{"formula": "pseudomorphic Rh overlayer on clean TaC(100)", "xc": "r2SCAN+rVV10", "remark": "this method missed its lab check on wetting", "per-atom energy of deposited monolayer 1 relative to the unstrained bulk metal (negative if the film wets the substrate) [eV]": 0.50, "layer 2 addition energy per atom, relative to the equilibrium bulk metal [eV]": 0.54, "layer 3 addition energy per atom, relative to the equilibrium bulk metal [eV]": -0.05, "energy per unit area to cover the bare substrate with one monolayer taken from the bulk metal [J/m^2]": 0.81, "Eb(1 ML) = (E_slab + N E_atom − EML/slab)/N [eV]": 5.29}
{"formula": "pseudomorphic Co overlayer on Pd(110)", "xc": "rev-vdW-DF2", "remark": "the same calculation in r2SCAN+rVV10 missed its lab check on wetting", "per-atom energy of deposited monolayer 1 relative to the unstrained bulk metal (negative if the film wets the substrate) [eV]": 0.35, "layer 2 addition energy per atom, relative to the equilibrium bulk metal [eV]": 0.58, "energy per unit area to cover the bare substrate with one monolayer taken from the bulk metal [J/m^2]": 0.52, "Eb(1 ML) = (E_slab + N E_atom − EML/slab)/N [eV]": 4.82, "ΔE_bury per atom (first ML beneath one substrate layer) [eV]": -0.12}
{"formula": "pseudomorphic Pd on W(110)", "xc": "rev-vdW-DF2", "remark": "the same calculation in r2SCAN+rVV10 missed its lab check on wetting", "per-atom energy of deposited monolayer 1 relative to the unstrained bulk metal (negative if the film wets the substrate) [eV]": -0.90, "layer 2 addition energy per atom, relative to the equilibrium bulk metal [eV]": 0.01, "layer 3 addition energy per atom, relative to the equilibrium bulk metal [eV]": 0.14, "energy per unit area to cover the bare substrate with one monolayer taken from the bulk metal [J/m^2]": -2.03, "Eb(1 ML) = (E_slab + N E_atom − EML/slab)/N [eV]": 4.92, "ΔE_bury per atom (first ML beneath one substrate layer) [eV]": 1.24}
{"formula": "pseudomorphic Au overlayer on Ag(110)", "xc": "PBEsol", "remark": "the same calculation in r2SCAN+rVV10 missed its lab check on wetting", "per-atom energy of deposited monolayer 1 relative to the unstrained bulk metal (negative if the film wets the substrate) [eV]": -0.08, "layer 2 addition energy per atom, relative to the equilibrium bulk metal [eV]": -0.01, "layer 3 addition energy per atom, relative to the equilibrium bulk metal [eV]": 0.02, "energy per unit area to cover the bare substrate with one monolayer taken from the bulk metal [J/m^2]": -0.11, "Eb(1 ML) = (E_slab + N E_atom − EML/slab)/N [eV]": 3.81, "ΔE_bury per atom (first ML beneath one substrate layer) [eV]": -0.09}
{"formula": "pseudomorphic Al overlayer on Ir(110)", "xc": "RPBE", "remark": "the same calculation in r2SCAN+rVV10 missed its lab check on wetting", "per-atom energy of deposited monolayer 1 relative to the unstrained bulk metal (negative if the film wets the substrate) [eV]": -1.97, "layer 2 addition energy per atom, relative to the equilibrium bulk metal [eV]": -0.16, "layer 3 addition energy per atom, relative to the equilibrium bulk metal [eV]": -0.22, "energy per unit area to cover the bare substrate with one monolayer taken from the bulk metal [J/m^2]": -2.95, "Eb(1 ML) = (E_slab + N E_atom − EML/slab)/N [eV]": 5.13, "ΔE_bury per atom (first ML beneath one substrate layer) [eV]": 0.42}
{"formula": "pseudomorphic Ni overlayer on Re(0001)", "xc": "rev-vdW-DF2", "remark": "the same calculation in r2SCAN+rVV10 missed its lab check on wetting", "per-atom energy of deposited monolayer 1 relative to the unstrained bulk metal (negative if the film wets the substrate) [eV]": -0.16, "layer 2 addition energy per atom, relative to the equilibrium bulk metal [eV]": 0.29, "layer 3 addition energy per atom, relative to the equilibrium bulk metal [eV]": 0.26, "energy per unit area to cover the bare substrate with one monolayer taken from the bulk metal [J/m^2]": -0.39, "ΔE_bury per atom (first ML beneath one substrate layer) [eV]": 0.66}
{"formula": "pseudomorphic Rh overlayer on Ta(100)", "xc": "PBEsol", "remark": "the same calculation in r2SCAN+rVV10 missed its lab check on wetting", "per-atom energy of deposited monolayer 1 relative to the unstrained bulk metal (negative if the film wets the substrate) [eV]": -1.43, "layer 2 addition energy per atom, relative to the equilibrium bulk metal [eV]": 0.68, "layer 3 addition energy per atom, relative to the equilibrium bulk metal [eV]": 0.23, "energy per unit area to cover the bare substrate with one monolayer taken from the bulk metal [J/m^2]": -2.12, "Eb(1 ML) = (E_slab + N E_atom − EML/slab)/N [eV]": 8.10, "ΔE_bury per atom (first ML beneath one substrate layer) [eV]": 1.00}
{"formula": "pseudomorphic Ta overlayer on Re(0001)", "xc": "r2SCAN+rVV10", "remark": "this method missed its lab check on wetting", "per-atom energy of deposited monolayer 1 relative to the unstrained bulk metal (negative if the film wets the substrate) [eV]": 0.18, "layer 2 addition energy per atom, relative to the equilibrium bulk metal [eV]": 0.25, "layer 3 addition energy per atom, relative to the equilibrium bulk metal [eV]": 0.30, "energy per unit area to cover the bare substrate with one monolayer taken from the bulk metal [J/m^2]": 0.43, "Eb(1 ML) = (E_slab + N E_atom − EML/slab)/N [eV]": 8.13, "ΔE_bury per atom (first ML beneath one substrate layer) [eV]": 0.19}
{"formula": "pseudomorphic Pd on bare TiN(100)", "xc": "RPBE", "remark": "the same calculation in r2SCAN+rVV10 missed its lab check on wetting; this method wrongly makes the bulk metal magnetic", "per-atom energy of deposited monolayer 1 relative to the unstrained bulk metal (negative if the film wets the substrate) [eV]": 0.62, "layer 2 addition energy per atom, relative to the equilibrium bulk metal [eV]": -0.17, "layer 3 addition energy per atom, relative to the equilibrium bulk metal [eV]": 0.11, "energy per unit area to cover the bare substrate with one monolayer taken from the bulk metal [J/m^2]": 1.11}
{"formula": "pseudomorphic Nb overlayer on Al(110)", "xc": "RPBE", "remark": "the same calculation in r2SCAN+rVV10 missed its lab check on wetting", "per-atom energy of deposited monolayer 1 relative to the unstrained bulk metal (negative if the film wets the substrate) [eV]": 0.74, "layer 2 addition energy per atom, relative to the equilibrium bulk metal [eV]": 0.09, "layer 3 addition energy per atom, relative to the equilibrium bulk metal [eV]": 0.19, "energy per unit area to cover the bare substrate with one monolayer taken from the bulk metal [J/m^2]": 1.02, "Eb(1 ML) = (E_slab + N E_atom − EML/slab)/N [eV]": 5.64, "ΔE_bury per atom (first ML beneath one substrate layer) [eV]": -1.27}
{"formula": "pseudomorphic Os on Au(100)", "xc": "r2SCAN+rVV10", "remark": "this method missed its lab check on wetting", "per-atom energy of deposited monolayer 1 relative to the unstrained bulk metal (negative if the film wets the substrate) [eV]": 2.88, "layer 2 addition energy per atom, relative to the equilibrium bulk metal [eV]": -0.61, "layer 3 addition energy per atom, relative to the equilibrium bulk metal [eV]": 1.09, "energy per unit area to cover the bare substrate with one monolayer taken from the bulk metal [J/m^2]": 5.49, "Eb(1 ML) = (E_slab + N E_atom − EML/slab)/N [eV]": 5.68, "ΔE_bury per atom (first ML beneath one substrate layer) [eV]": -0.86}
{"formula": "pseudomorphic Ir overlayer on Ru(0001)", "xc": "RPBE", "remark": "the same calculation in r2SCAN+rVV10 missed its lab check on wetting", "per-atom energy of deposited monolayer 1 relative to the unstrained bulk metal (negative if the film wets the substrate) [eV]": -0.28, "layer 2 addition energy per atom, relative to the equilibrium bulk metal [eV]": 0.09, "layer 3 addition energy per atom, relative to the equilibrium bulk metal [eV]": 0.03, "energy per unit area to cover the bare substrate with one monolayer taken from the bulk metal [J/m^2]": -0.69, "Eb(1 ML) = (E_slab + N E_atom − EML/slab)/N [eV]": 6.81, "ΔE_bury per atom (first ML beneath one substrate layer) [eV]": 0.30}
{"formula": "pseudomorphic Pd overlayer on Ag(100)", "xc": "r2SCAN+rVV10", "remark": "this method missed its lab check on wetting; this method wrongly makes the bulk metal magnetic", "per-atom energy of deposited monolayer 1 relative to the unstrained bulk metal (negative if the film wets the substrate) [eV]": 0.29, "layer 2 addition energy per atom, relative to the equilibrium bulk metal [eV]": 0.10, "layer 3 addition energy per atom, relative to the equilibrium bulk metal [eV]": 0.00, "energy per unit area to cover the bare substrate with one monolayer taken from the bulk metal [J/m^2]": 0.56}
{"formula": "pseudomorphic Ru on bare TiC(100)", "xc": "r2SCAN+rVV10", "remark": "this method missed its lab check on wetting", "per-atom energy of deposited monolayer 1 relative to the unstrained bulk metal (negative if the film wets the substrate) [eV]": 1.34, "layer 2 addition energy per atom, relative to the equilibrium bulk metal [eV]": -0.13, "layer 3 addition energy per atom, relative to the equilibrium bulk metal [eV]": 0.62, "energy per unit area to cover the bare substrate with one monolayer taken from the bulk metal [J/m^2]": 2.30, "Eb(1 ML) = (E_slab + N E_atom − EML/slab)/N [eV]": 5.33}
{"formula": "pseudomorphic Ni overlayer on Ir(111)", "xc": "PBEsol", "remark": "the same calculation in r2SCAN+rVV10 missed its lab check on wetting", "per-atom energy of deposited monolayer 1 relative to the unstrained bulk metal (negative if the film wets the substrate) [eV]": 0.07, "layer 2 addition energy per atom, relative to the equilibrium bulk metal [eV]": 0.17, "layer 3 addition energy per atom, relative to the equilibrium bulk metal [eV]": 0.25, "energy per unit area to cover the bare substrate with one monolayer taken from the bulk metal [J/m^2]": 0.17, "Eb(1 ML) = (E_slab + N E_atom − EML/slab)/N [eV]": 5.39, "ΔE_bury per atom (first ML beneath one substrate layer) [eV]": -0.02}
{"formula": "pseudomorphic Nb overlayer on Ir(100)", "xc": "r2SCAN+rVV10", "remark": "this method missed its lab check on wetting", "per-atom energy of deposited monolayer 1 relative to the unstrained bulk metal (negative if the film wets the substrate) [eV]": -0.64, "layer 2 addition energy per atom, relative to the equilibrium bulk metal [eV]": -0.14, "layer 3 addition energy per atom, relative to the equilibrium bulk metal [eV]": 0.19, "energy per unit area to cover the bare substrate with one monolayer taken from the bulk metal [J/m^2]": -1.40, "Eb(1 ML) = (E_slab + N E_atom − EML/slab)/N [eV]": 7.40, "ΔE_bury per atom (first ML beneath one substrate layer) [eV]": -0.73}
{"formula": "pseudomorphic Re overlayer on Ag(100)", "xc": "rev-vdW-DF2", "remark": "the same calculation in r2SCAN+rVV10 missed its lab check on wetting", "per-atom energy of deposited monolayer 1 relative to the unstrained bulk metal (negative if the film wets the substrate) [eV]": 2.97, "layer 2 addition energy per atom, relative to the equilibrium bulk metal [eV]": -0.95, "layer 3 addition energy per atom, relative to the equilibrium bulk metal [eV]": 0.77, "energy per unit area to cover the bare substrate with one monolayer taken from the bulk metal [J/m^2]": 5.63, "Eb(1 ML) = (E_slab + N E_atom − EML/slab)/N [eV]": 5.12, "ΔE_bury per atom (first ML beneath one substrate layer) [eV]": -0.88}
{"formula": "pseudomorphic Zn overlayer on Zr(0001)", "xc": "PBEsol", "remark": "the same calculation in r2SCAN+rVV10 missed its lab check on wetting", "per-atom energy of deposited monolayer 1 relative to the unstrained bulk metal (negative if the film wets the substrate) [eV]": -0.21, "layer 2 addition energy per atom, relative to the equilibrium bulk metal [eV]": 0.04, "layer 3 addition energy per atom, relative to the equilibrium bulk metal [eV]": 0.05, "energy per unit area to cover the bare substrate with one monolayer taken from the bulk metal [J/m^2]": -0.38, "Eb(1 ML) = (E_slab + N E_atom − EML/slab)/N [eV]": 1.79, "ΔE_bury per atom (first ML beneath one substrate layer) [eV]": 0.27}
{"formula": "pseudomorphic Ir overlayer on Hf(0001)", "xc": "PBEsol", "remark": "the same calculation in r2SCAN+rVV10 missed its lab check on wetting", "per-atom energy of deposited monolayer 1 relative to the unstrained bulk metal (negative if the film wets the substrate) [eV]": -0.29, "layer 2 addition energy per atom, relative to the equilibrium bulk metal [eV]": 1.79, "layer 3 addition energy per atom, relative to the equilibrium bulk metal [eV]": 0.74, "energy per unit area to cover the bare substrate with one monolayer taken from the bulk metal [J/m^2]": -0.53, "Eb(1 ML) = (E_slab + N E_atom − EML/slab)/N [eV]": 8.66, "ΔE_bury per atom (first ML beneath one substrate layer) [eV]": -0.43}
{"formula": "pseudomorphic Re on bare θ-TaN(0001), ending in Ta", "xc": "rev-vdW-DF2", "remark": "the same calculation in r2SCAN+rVV10 missed its lab check on wetting", "per-atom energy of deposited monolayer 1 relative to the unstrained bulk metal (negative if the film wets the substrate) [eV]": 0.28, "layer 2 addition energy per atom, relative to the equilibrium bulk metal [eV]": -0.09, "layer 3 addition energy per atom, relative to the equilibrium bulk metal [eV]": 0.29, "energy per unit area to cover the bare substrate with one monolayer taken from the bulk metal [J/m^2]": 0.60, "Eb(1 ML) = (E_slab + N E_atom − EML/slab)/N [eV]": 7.81}
{"formula": "pseudomorphic Fe overlayer on Cu(110)", "xc": "RPBE", "remark": "the same calculation in r2SCAN+rVV10 missed its lab check on wetting", "per-atom energy of deposited monolayer 1 relative to the unstrained bulk metal (negative if the film wets the substrate) [eV]": 0.81, "layer 2 addition energy per atom, relative to the equilibrium bulk metal [eV]": -0.04, "layer 3 addition energy per atom, relative to the equilibrium bulk metal [eV]": 0.09, "energy per unit area to cover the bare substrate with one monolayer taken from the bulk metal [J/m^2]": 1.37, "Eb(1 ML) = (E_slab + N E_atom − EML/slab)/N [eV]": 3.45, "ΔE_bury per atom (first ML beneath one substrate layer) [eV]": -0.30}
{"formula": "pseudomorphic Ir overlayer on Cu(100)", "xc": "r2SCAN+rVV10", "remark": "this method missed its lab check on wetting", "per-atom energy of deposited monolayer 1 relative to the unstrained bulk metal (negative if the film wets the substrate) [eV]": 0.81, "layer 2 addition energy per atom, relative to the equilibrium bulk metal [eV]": 0.48, "layer 3 addition energy per atom, relative to the equilibrium bulk metal [eV]": 0.37, "energy per unit area to cover the bare substrate with one monolayer taken from the bulk metal [J/m^2]": 2.04, "Eb(1 ML) = (E_slab + N E_atom − EML/slab)/N [eV]": 6.77, "ΔE_bury per atom (first ML beneath one substrate layer) [eV]": -0.17}
{"formula": "pseudomorphic Os overlayer on Nb(110)", "xc": "r2SCAN+rVV10", "remark": "this method missed its lab check on wetting; a stack has a lower form in a 2×2 cell", "per-atom energy of deposited monolayer 1 relative to the unstrained bulk metal (negative if the film wets the substrate) [eV]": 0.47, "layer 2 addition energy per atom, relative to the equilibrium bulk metal [eV]": 0.94, "layer 3 addition energy per atom, relative to the equilibrium bulk metal [eV]": 0.59, "energy per unit area to cover the bare substrate with one monolayer taken from the bulk metal [J/m^2]": 0.98, "Eb(1 ML) = (E_slab + N E_atom − EML/slab)/N [eV]": 8.09, "ΔE_bury per atom (first ML beneath one substrate layer) [eV]": -0.40}
{"formula": "pseudomorphic Nb overlayer on clean TiC(100)", "xc": "PBEsol", "remark": "the same calculation in r2SCAN+rVV10 missed its lab check on wetting", "per-atom energy of deposited monolayer 1 relative to the unstrained bulk metal (negative if the film wets the substrate) [eV]": 0.55, "layer 2 addition energy per atom, relative to the equilibrium bulk metal [eV]": 0.29, "layer 3 addition energy per atom, relative to the equilibrium bulk metal [eV]": 0.11, "energy per unit area to cover the bare substrate with one monolayer taken from the bulk metal [J/m^2]": 0.95}